Computed values

HSE06 run on zinc-blende InP (space group F-43m), Au on In's site, charge +1, spin 3/2, about Td symmetry (remark: the ground state is unsure) finished: net spin on all the Au atoms = 0.47 electrons, net spin on all the In atoms = 0.21 electrons, net spin on all the P atoms = 2.33 electrons